Computed values

We ran r2SCAN on calcium mercury oxide (CaHgO2) in P63/mmc, #194 and found that its magnetic moment is 0.0 μB per atom. When La2NiFeO6 in Pmma is calculated with r2SCAN+U (remark: the magnetic order is undecided), the magnetic moment is 0.6 μB per atom. We ran r2SCAN on TaNiB in P-62m and found that its magnetic moment is 0.0 μB per atom. When barium magnesium arsenide (BaMg5As4) in I-4m2, #119 is calculated with HSEsol, the magnetic moment is 0.0 μB per atom. We ran r2SCAN on ScZnAl intermetallic in Imma, #74 and found that its magnetic moment is 0.0 μB per atom. We ran r2SCAN on Lu2ScAu2 intermetallic in P4/mbm, #127 and found that its magnetic moment is 0.2 μB per atom. When AgGdS2 in I41md is calculated with r2SCAN+rVV10, the magnetic moment is 0.0 μB per atom. When RaMn(CO3)F2 in P63/m, #176 is calculated with r2SCAN, the magnetic moment is 0.0 μB per atom. When CaSiN2 in I-42d is calculated with r2SCAN, the magnetic moment is 0.0 μB per atom. We ran r2SCAN on BaGaSn intermetallic in P63/mmc, #194 and found that its magnetic moment is 0.0 μB per atom. We ran r2SCAN+rVV10 on Mn2SeS in P-6m2, #187 and found that its magnetic moment is 0.0 μB per atom. We ran r2SCAN on nickel hafnium nitride (NiHf2N2) in I4/mmm, #139 and found that its magnetic moment is 0.0 μB per atom. We ran r2SCAN+U on potassium iron gold fluoride (K2FeAuF6) in I4/mmm, #139 and found that its magnetic moment is 0.0 μB per atom. When lithium iron bromide (Li2FeBr4) in Cmmm, #65 is calculated with r2SCAN+U, the magnetic moment is 0.0 μB per atom. When ThCl2F2 in Cmcm, #63 is calculated with r2SCAN+rVV10, the magnetic moment is 0.0 μB per atom. We ran r2SCAN+rVV10 on cesium lanthanum copper telluride (CsLaCuTe3) in Cmcm, #63 and found that its magnetic moment is 0.0 μB per atom. When nickel cobalt oxide (Ni3Co3O8) in Pmm2, #25 is calculated with r2SCAN+U, the magnetic moment is 0.1 μB per atom. When Ti(N3)Cl3 in P-1 is calculated with r2SCAN+rVV10, the magnetic moment is 0.0 μB per atom. When niobium ruthenium germanide (Nb2Ru3Ge2) in R3m, #160 is calculated with r2SCAN, the magnetic moment is 0.0 μB per atom. When ZrIrB in Pnma is calculated with PBE, the magnetic moment is 0.0 μB per atom. We ran r2SCAN on scandium rhodium silver boride (Sc2Rh5AgB2) in P4/mmm, #123 and found that its magnetic moment is 0.0 μB per atom. We ran r2SCAN on Be2(SO4)F2 in C2, #5 and found that its magnetic moment is 0.0 μB per atom. We ran r2SCAN+rVV10 on TlCaBr3 in Cmcm and found that its magnetic moment is 0.0 μB per atom. When CsNaLi2(N3)4 in C2, #5 is calculated with r2SCAN, the magnetic moment is 0.0 μB per atom. We ran r2SCAN on Na2Mn(SO4)F2 in Cmcm (remark: the magnetic order is undecided) and found that its magnetic moment is 0.0 μB per atom. When potassium lithium fluoride (KLiF2) in P4/nmm, #129 is calculated with r2SCAN0, the magnetic moment is 0.0 μB per atom. We ran r2SCAN+rVV10 on KLi2BN2 in I4/mmm, #139 and found that its magnetic moment is 0.0 μB per atom. When Sr2MgPoO6 in R-3, #148 is calculated with r2SCAN, the magnetic moment is 0.0 μB per atom. We ran r2SCAN+rVV10 on yttrium telluride (Y2Te3) in P-3m1, #164 and found that its magnetic moment is 0.0 μB per atom. When iron rhodium hydride (Fe7RhH) in Pmm2, #25 is calculated with r2SCAN, the magnetic moment is 2.2 μB per atom. When lithium strontium zinc phosphide (Li2Sr3Zn2P4) in P-3m1, #164 is calculated with r2SCANh, the magnetic moment is 0.0 μB per atom. When YHf2CuGa2 intermetallic in Cmcm, #63 is calculated with r2SCAN, the magnetic moment is 0.0 μB per atom.